Calculated properties

Formula; Case; Functional; Remark; a_iso(¹¹B) [MHz]; ¹¹B anisotropic hyperfine constant b (A∥ = a + 2b) [MHz]
hexagonal boron nitride; B_N-H_i associate, at the measured lattice, charge 0, spin 1/2, about Cs symmetry, nucleus: B with 2 N at 1.43 to 1.44 Å and 1 B at 1.59 Å, 1.59 Å from the atom with the most spin, mean of 2 alike; HSE; in a test radical the isotropic part was over 25% off the all-electron value; -15.2; 3.67